Simulation summary

When hexagonal HfZrN2 [P-6m2] ((0001) in-plane biaxial strain of -3.6%) is calculated with PBEsol, the N(E) within ~0.2 eV of E_F is 0.290 states/eV per atom, the strain energy E_s is 60.05 meV/atom and the mean in-plane normal stress in the tension-positive convention is -23.69 GPa.
When LiRhGa2 [Fm-3m] is calculated with MS2, the N(E) within ~0.2 eV of E_F is 0.367 states/eV per atom and the Fermi velocity averaged over the Fermi surface is 8.601 10⁵ m/s.
When rhombohedral Ta4MoC5 [R-3m] is calculated with revPBE, the N(E) within ~0.2 eV of E_F is 0.358 states/eV per atom.
We ran AM05 on alpha-zirconium monosilicide [Pnma] and found that its N(E) within ~0.2 eV of E_F is 0.255 states/eV per atom.
When HfNbO4 [P-4m2] (+2% uniaxial strain along [001], other dimensions held) is calculated with PBE, the N(E) within ~0.2 eV of E_F is 0.652 states/eV per atom.
When tetragonal Mn3Al [I4/mmm] (at the lattice parameters of Mn3Ga) is calculated with PBE, the N(E) within ~0.2 eV of E_F is 0.943 states/eV per atom, the Fermi velocity averaged over the Fermi surface is 2.612 10⁵ m/s, the degree of spin polarisation around E_F is -49.67 % and the maximum site-projected spin moment is 2.535 Bohr magnetons.
We ran PW91+SOC on rhombohedral lithium auride [R-3m] and found that its N(E) within ~0.2 eV of E_F is 0.299 states/eV per atom and its Fermi velocity averaged over the Fermi surface is 9.775 10⁵ m/s.
We ran PBEsol on orthorhombic Mg3Cu5 [C222] (+1% [001] uniaxial strain) and found that its N(E) within ~0.2 eV of E_F is 0.312 states/eV per atom, its strain energy E_s is 0.246 meV/atom and its uniaxial stress σ (positive in tension) is 0.777 GPa.
When monoclinic Ti2AgCu3Al2 [Pm] is calculated with LDA, the N(E) within ~0.2 eV of E_F is 0.803 states/eV per atom and the maximum site-projected spin moment is 0.000 Bohr magnetons.
When cubic SrPb3 [Pm-3m] ((111) in-plane biaxial strain of +3%) is calculated with PBEsol, the N(E) within ~0.2 eV of E_F is 0.345 states/eV per atom, the strain energy E_s is 12.17 meV/atom and the mean in-plane normal stress in the tension-positive convention is 2.029 GPa.
We ran TPSS on monoclinic W2MoGe2Si4 [Cm] and found that its N(E) within ~0.2 eV of E_F is 0.112 states/eV per atom.
We ran optB86b-vdW on cubic ScPb2SbS6 [Fm-3m] and found that its N(E) within ~0.2 eV of E_F is 0.336 states/eV per atom.
When antiperovskite Lu3InN [Pm-3m] is calculated with PBE, the N(E) within ~0.2 eV of E_F is 0.394 states/eV per atom.
When trigonal MnFe2 [P-3m1] is calculated with PBE, the N(E) within ~0.2 eV of E_F is 1.724 states/eV per atom and the Fermi velocity averaged over the Fermi surface is 2.810 10⁵ m/s.
When TiAg [Pm-3m] (on the lattice of MgAg) is calculated with PBEsol, the N(E) within ~0.2 eV of E_F is 0.946 states/eV per atom, the Fermi velocity averaged over the Fermi surface is 2.787 10⁵ m/s, the degree of spin polarisation around E_F is 3.72 % and the maximum site-projected spin moment is 0.725 Bohr magnetons.
We ran r²SCAN on orthorhombic NbMo3 [Cmmm] (-1% [010] uniaxial strain) and found that its N(E) within ~0.2 eV of E_F is 0.476 states/eV per atom, its Fermi velocity averaged over the Fermi surface is 7.399 10⁵ m/s, its strain energy E_s is 1.417 meV/atom and its uniaxial stress σ (positive in tension) is -2.716 GPa.
We ran r2SCAN+rVV10 on monoclinic Co3Pd2Ni3 [Pm] and found that its N(E) within ~0.2 eV of E_F is 1.000 states/eV per atom, its degree of spin polarisation around E_F is -71.62 % and its maximum site-projected spin moment is 2.082 Bohr magnetons.
We ran WC on hexagonal molybdenum mononitride [P63/mmc] (+1.6% [11-20] uniaxial strain) and found that its N(E) within ~0.2 eV of E_F is 0.387 states/eV per atom.
We ran PBE on tetragonal LaRu2Cd2B [P4/mmm] ((001) in-plane biaxial strain of +3%) and found that its N(E) within ~0.2 eV of E_F is 0.562 states/eV per atom.
When a two-dimensional structure of CuAlPBr (both in-plane lattice constants changed by +0.5%) is calculated with PBE, the N(E) within ~0.2 eV of E_F is 0.513 states/eV per atom, the strain energy E_s is 0.254 meV/atom and the average in-plane stress (tensile positive) is 0.321 N/m.
When hexagonal TaTiS2Se2 [P-6m2] is calculated with r²SCAN, the N(E) within ~0.2 eV of E_F is 0.423 states/eV per atom.
When hexagonal ThIrCd [P-62m] is calculated with r²SCAN, the N(E) within ~0.2 eV of E_F is 0.713 states/eV per atom.
We ran r2SCAN+rVV10 on AuGaSSe [Pmm2] and found that its N(E) within ~0.2 eV of E_F is 0.103 states/eV per atom.
We ran rev-vdW-DF2 on orthorhombic AlPN2 [Pmma] and found that its N(E) within ~0.2 eV of E_F is 0.254 states/eV per atom.
We ran PBEsol on L12 TaIr3 and found that its N(E) within ~0.2 eV of E_F is 0.361 states/eV per atom and its Fermi velocity averaged over the Fermi surface is 6.129 10⁵ m/s.
We ran r²SCAN on monoclinic Ni4SiGe3 [Pm] (shear strain of +3.6% between the [001] and [100] directions) and found that its N(E) within ~0.2 eV of E_F is 0.267 states/eV per atom.
When tetragonal Pb4As [I4/mmm] is calculated with WC, the N(E) within ~0.2 eV of E_F is 0.497 states/eV per atom.
We ran LDA on delafossite PdCoO2 [R-3m] ((0001) in-plane biaxial strain of -1%) (remark: doubtful) and found that its N(E) within ~0.2 eV of E_F is 0.177 states/eV per atom and its Fermi velocity averaged over the Fermi surface is 4.734 10⁵ m/s.
We ran PBE on cubic LiRhAl2 [Fm-3m] and found that its N(E) within ~0.2 eV of E_F is 0.375 states/eV per atom and its Fermi velocity averaged over the Fermi surface is 8.147 10⁵ m/s.
We ran LDA on tetragonal La2CoAlO6 [P4/mmm] (remark: doubtful) and found that its N(E) within ~0.2 eV of E_F is 0.294 states/eV per atom.
When cubic KSrNbBiO6 [F-43m] is calculated with revTPSS, the N(E) within ~0.2 eV of E_F is 0.176 states/eV per atom.
We ran LDA on rhombohedral InGaNAs [R3m] ((0001) in-plane biaxial strain of -2%) and found that its N(E) within ~0.2 eV of E_F is 0.124 states/eV per atom.